Calculated properties

* the reaction CH3CHCC* → CH3CCC* + H* on Co/Si-terminated CoSi2(110): harmonic transition-state theory on RPBE//rev-vdW-DF2 log10 k_fwd (s⁻¹) at 200 °C 6.6, log10 k_fwd (s⁻¹) at 300 °C 7.8, log10 k_fwd (s⁻¹) at 400 °C 8.6, log10(k_rev/s⁻¹) at 300 °C, per site at unit coverages 6.9
* elementary step Ni(PF3)2* + * → Ni(PF3)* + PF3* on Al-terminated NiAl(100): harmonic transition-state theory on rev-vdW-DF2 (remark: this method missed its lab check on barriers; the barrier may be far too high, as the top wasn't joined to the reactant; no saddle, as the path falls straight to the products) log10 k_fwd (s⁻¹) at 200 °C 7.1, log10 k_fwd (s⁻¹) at 300 °C 8.1, log10 k_fwd (s⁻¹) at 400 °C 8.9, log10(k_rev/s⁻¹) at 300 °C, per site at unit coverages -3.1
* Ir(cyclo[C(CH2)CHCHCHCH])(a) → Ir(a) + cyclo[C(CH2)CHCHCHCH](a) on the Ir(211) facet precovered by O at 3.7 per nm², 1.09 nm² cell: harmonic transition-state theory on optB88-vdW//rev-vdW-DF2 (remark: the same calculation in rev-vdW-DF2 missed its lab check on clean surfaces' barriers; the barrier may be far too high, as the path may not begin at the reactant's lowest pose; the layer rearranges into a higher form than its reference, and a lower one may exist; DFT didn't follow the whole path) log10 k_fwd (s⁻¹) at 200 °C -6.4, log10 k_fwd (s⁻¹) at 300 °C -3.1, log10 k_fwd (s⁻¹) at 400 °C -0.8, log10(k_rev/s⁻¹) at 300 °C, per site at unit coverages 1.5
* reaction MoH2Cp2* → MoHCp2* + H* on Si-terminated tetragonal MoSi2(112) precovered with 4.8 I per nm², 1.65 nm² cell: harmonic transition-state theory on RPBE//rev-vdW-DF2 (remark: the surface itself rearranges; the layer rearranges into a higher form than its reference, and a lower one may exist; may be too fast, as any rise to the separated fragments isn't counted; the reactant is unbound in this method, so this means little) log10 k_fwd (s⁻¹) at 200 °C 5.0, log10 k_fwd (s⁻¹) at 300 °C 6.4, log10 k_fwd (s⁻¹) at 400 °C 7.3
* surface dissociation step HfI2* + * → HfI* + I* on Hf/N-terminated HfN(100): harmonic transition-state theory on optB88-vdW//rev-vdW-DF2 (remark: the same calculation in rev-vdW-DF2 missed its lab check on barriers; the saddle has no imaginary mode on a rigid slab) log10 k_fwd (s⁻¹) at 200 °C 4.3, log10 k_fwd (s⁻¹) at 300 °C 5.7, log10 k_fwd (s⁻¹) at 400 °C 6.7, log10(k_rev/s⁻¹) at 300 °C, per site at unit coverages 11.1
* reaction SiH2I2* → SiH2I* + I* on Si-terminated PtSi(011) (axes b < a < c) precovered with 5.1 F per nm², 1.58 nm² cell: harmonic transition-state theory on RPBE//rev-vdW-DF2 (remark: it may split as it lands; the barrier may be too high, as the path starts above the reactants' lowest state; the surface itself rearranges; the layer rearranges into a higher form than its reference, and a lower one may exist; the reactant is unbound in this method, so this means little) log10 k_fwd (s⁻¹) at 200 °C -1.1, log10 k_fwd (s⁻¹) at 300 °C 1.4, log10 k_fwd (s⁻¹) at 400 °C 3.1
* reaction Sc(Me-amd)3* → Sc(CH3NC(CH3)NCH2)(Me-amd)2* + H* on Al/Sc-terminated Al3Sc(111) precovered with 2.0 Me-amd per nm², 2.03 nm² cell, Me-amd: N,N'-dimethylacetamidinate: harmonic transition-state theory on r2SCAN+rVV10//rev-vdW-DF2 (remark: the same calculation in rev-vdW-DF2 missed its lab check on clean surfaces' barriers; the layer rearranges into a higher form than its reference, and a lower one may exist; may be too fast, as any rise to the separated fragments isn't counted) log10 k_fwd (s⁻¹) at 200 °C -2.1, log10 k_fwd (s⁻¹) at 300 °C -0.2, log10 k_fwd (s⁻¹) at 400 °C 1.1
* the reaction Ru(EtCp)2* → Ru(EtCp)* + (EtCp)* on Al-terminated RuAl(100) precovered with 1.9 CH3CH(CH2)CH3 per nm², 1.61 nm² cell: harmonic transition-state theory on r2SCAN+rVV10//rev-vdW-DF2 (remark: the same calculation in rev-vdW-DF2 missed its lab check on clean surfaces' barriers; the path may rise further; only an estimate, as no saddle converged; may be too fast, as any rise to the separated fragments isn't counted) log10 k_fwd (s⁻¹) at 200 °C -16.8, log10 k_fwd (s⁻¹) at 300 °C -11.8, log10 k_fwd (s⁻¹) at 400 °C -8.2, log10(reaction probability per collision from the gas) at 300 °C, site blocking by the layer ignored -19.4